r2SCAN+rVV10//rev-vdW-DF2 gives the decomposition of surface-bound BHOH to surface-bound BOH and hydrogen adatom on Ru(0001) (remark: not checked against measurements; a bond is so stretched that an adsorbate may be little more than its pieces) an energy of reaction with all species adsorbed separately of -0.18 eV.

ωB97M-V//r2SCAN+rVV10 gives the etch step (*Cl)2(*O)3AlCl → the surface without it + AlCl3(g) (AlCl3 leaving; once the site has reacted with 3 HCl) on clean (0001) facet of α-Al2O3 (surface unit cell of 1.37 nm²) (remark: not checked against measurements) a reaction energy to the separated products of 5.97 eV.

RPBE//rev-vdW-DF2 gives AlH2(ads) → AlH(ads) + H(ads) on Al-terminated γ-TiAl(110) (remark: this method puts whole depositions too far uphill) an energy of reaction with all species adsorbed separately of -0.46 eV.

rev-vdW-DF2 gives the decomposition of surface-bound CCHCHC(O)CHC to surface-bound CCHC(O)CHCC and hydrogen adatom on Mo(110) (remark: not checked against measurements) an energy of reaction with all species adsorbed separately of -0.08 eV.

r2SCAN+rVV10//rev-vdW-DF2 gives the decomposition of adsorbed CH3 to adsorbed CH2 and adsorbed H on the nitrogen-terminated (10-11) face of ε-TaN (remark: not checked against measurements) an energy of reaction with all species adsorbed separately of -0.64 eV.

HSE06-D3(BJ)//r2SCAN+rVV10 gives the reaction La-O-H* + HfCl4 → La-O-HfCl3* + HCl (next cycle's ligand exchange; following O-H* + LaCp3 → O-La(C5H5)2* + CpH and then O-La(C5H5)2* + H2O → O-La(C5H5)(OH)* + CpH and then O-La(C5H5)(OH)* + H2O → O-La(OH)2* + CpH; the grafted La is bonded to two O and two OH of the surface) on α-cristobalite SiO2(101) with 4.9 single silanols per nm² (1.63 nm² cell) (remark: not checked against measurements; other bonds change too; the reference surface relaxed to a lower form) a reaction energy ΔE, separated reactants → separated products of -0.29 eV, a reaction energy ΔE, separated reactants → adsorbed products (before desorption) of -0.67 eV and a desorption energy of the volatile product of 0.38 eV.

r2SCAN on r2SCAN+rVV10 geometries gives the reaction Al-N + H2O → Al-OH + H-N of one molecule with one Al-N bond in AlN in the amorphous state (reaction at one typical 1.83 Å bond, where the attacked Al has 4 N ligands and the departing N binds 4 Al at 104°, 108° and 114° to that bond) (remark: the same calculation in r2SCAN+rVV10 missed its lab check on reaction energies; a learned potential made the glass; other bonds change too; the search is unsure in glasses with a metal; the molecule falls apart with no barrier; the attacked bond doesn't fully break) a product-state energy with the free molecule plus empty glass as the zero of energy (negative = more stable) of 2.11 eV.

optB88-vdW//r2SCAN+rVV10 predicts that the reaction Hf(NMe2)4 → HfC8H24N4(H)* (in which the surface's O-H bond parts, with what it took from the surface in brackets; Hf(NMe2)4 = tetrakis(dimethylamido)hafnium) at a full inhibitor layer of pivalic acid (bound by tBuCOOH + OH* → C5H9O2* + H2O; 3.3 per nm²) on a-HfO2 with a surface OH coverage of 6.7 per nm² (1.19 nm² surface unit cell) (remark: not checked against measurements; a product has no bond to the surface, and might desorb; one patch of a glass that a learned potential made) has an E(adsorbed products) − E(separated reactants) of 0.22 eV.

r2SCAN+rVV10//rev-vdW-DF2 gives the cleavage of adsorbed SiH2 into adsorbed SiH and one H adatom on the Si-terminated (021) face of TiSi2 in the C49 structure (lattice constants ordered a < c < b) (remark: not checked against measurements) an energy of reaction with all species adsorbed separately of -0.51 eV.

optB88-vdW//rev-vdW-DF2 gives *TiCl4 + *AlH2 → *AlH2Cl + *TiCl3 on Al-terminated Al3Ti(110) (remark: this method puts whole depositions too far uphill) an energy of reaction with all species adsorbed separately of 0.10 eV.

RPBE//rev-vdW-DF2 gives the surface reaction cyclo[CH(SiCl2)CHCHCHCH]* → (C5H5)* + SiCl2* over the Ni/Si-terminated (111) plane of NiSi (remark: not checked against measurements) an energy of reaction with all species adsorbed separately of -0.50 eV.

RPBE//rev-vdW-DF2 gives the reaction Ti(CH3CH(CH3)OH)(CH3CH(CH3)O)N* → Ti(CH3CH(CH3)O)N* + CH3CH(CH3)OH* on N/Ti-terminated TiN(100) (remark: this method puts whole depositions too far uphill) an energy of reaction with all species adsorbed separately of 0.66 eV.

RPBE//r2SCAN+rVV10 predicts that the reaction Si2H5* + H* → SiH2* + SiH4(g) (elimination from an adsorbed fragment; the group's SiH3 leaves with the other site's H, and its Si atom bonds to that site) at the two atoms of one dimer (Si-Si2H5 and Si-H) on otherwise H-terminated Si(001)-(2×1) (surface cell area 2.36 nm²) (remark: not checked against measurements) has a reaction energy to the separated products of 1.07 eV, a pre-desorption reaction energy (to adsorbed products) of 1.25 eV and a desorption energy of the volatile product of -0.18 eV.

r2SCAN+rVV10//rev-vdW-DF2 predicts that the reaction Al(CH3)2ClI* → Al(CH3)ClI* + CH3* on Al/Sc-terminated Al3Sc(111) (remark: this method puts whole depositions too far uphill) has an energy of reaction with all species adsorbed separately of -0.46 eV.

rev-vdW-DF2 predicts that the reaction MoNF* → MoF* + N* on Mo/N-terminated β-Mo2N(001) (remark: this method puts whole depositions too far uphill) has an energy of reaction with all species adsorbed separately of 0.24 eV.

rev-vdW-DF2//r2SCAN+rVV10 predicts that the etch step *Cu + *Br → CuBr(g) (the Cu is an adatom, and takes Br from the terrace) on Cu(111) with a terrace Br coverage of 1.1 nm⁻² (surface unit cell of 0.88 nm²) (remark: not checked against measurements) has a reaction energy to the separated products of 2.40 eV, an energy change of the surface reaction up to the adsorbed products, without desorption of 0.06 eV, an energy to desorb the gaseous product of 2.34 eV, a ΔE_reaction (product adsorbed, most stable form found) of -0.08 eV and an energy cost of releasing the gaseous product from its lowest adsorbed form found of 2.48 eV.

HSE06-D3(BJ)//r2SCAN+rVV10 predicts that the reaction SiMe3(NMe2) → SiMe3* + NMe2* (SiMe3(NMe2) = (dimethylamino)trimethylsilane) on amorphous WO3 with 4.1 OH per nm² (a model of tungsten's native oxide) (1.46 nm² cell) (remark: not checked against measurements; one patch of a glass that a learned potential made) has a ΔEr for forming the adsorbed products from the non-interacting reactants, with the surface annealed of -1.10 eV.

RPBE//rev-vdW-DF2 predicts that the elementary step Al(CH2CHCH2)I* → Al(CH2CHCH2)* + I* at the Al/Ni-terminated (110) surface of NiAl (remark: this method puts whole depositions too far uphill) has an energy of reaction with all species adsorbed separately of -0.01 eV.

r2SCAN+rVV10//rev-vdW-DF2 predicts that W(OH)* + H* → W* + H2O* on an Si-terminated tetragonal-phase WSi2(112) slab (remark: this method puts whole depositions too far uphill) has an energy of reaction with all species adsorbed separately of 2.25 eV.

rev-vdW-DF2 gives the surface reaction SiHCH2CHCH2(a) → CH2CHCH2(a) + SiH(a) on Si-terminated MnP-structured RhSi(011) (axes b < a < c) (remark: not checked against measurements) an energy of reaction with all species adsorbed separately of 0.31 eV.

RPBE//rev-vdW-DF2 gives the conversion of adsorbed CH2CHCH and adsorbed oxygen into adsorbed CH2CHC and adsorbed OH on Ir(211) (remark: not checked against measurements) an energy of reaction with all species adsorbed separately of 0.19 eV.

ωB97M-V//r2SCAN+rVV10 gives the reaction N-H* + Ru(EtCp)2 → N-Ru(EtCp)* + EtCpH (Ru(EtCp)2 = bis(ethylcyclopentadienyl)ruthenium) at a full inhibitor layer of pivalic acid (bound by tBuCOOH + NH2* → C5H9O2* + NH3; 3.4 per nm²), less one molecule per cell, on amorphous Si3N4 with 4.3 NH2 and 4.3 NH per nm² (1.16 nm² cell) (remark: not checked against measurements; its edge-sharing tetrahedra may be unusually reactive; one patch of a glass that a learned potential made; the slab has a lower form) an E(adsorbed products) − E(separated reactants) of 2.73 eV and an overall reaction energy, separated reactants to separated products of 2.32 eV.

HSE06-D3(BJ)//r2SCAN+rVV10 gives the etch step (*Ge)2(*SiF)GeF + H(g) → (*Ge)(*SiF)GeHF + *Ge• (H• breaking the Ge-Ge back bond) on Si0.5Ge0.5(100)-(2×1), with one F on each dimer atom (1.22 nm² cell) (remark: not checked against measurements; its electronic state is in doubt; one random arrangement of the alloy) a ΔE from the separated reactants to the product of -1.06 eV and a best-site reaction energy, ΔEr, with the separated reactants as the zero of energy of -1.15 eV.

RPBE//rev-vdW-DF2 gives the elementary step C2H5* + * → CH3* + CH2* on Si-terminated NiSi2(111) (remark: not checked against measurements) an energy of reaction with all species adsorbed separately of 0.55 eV.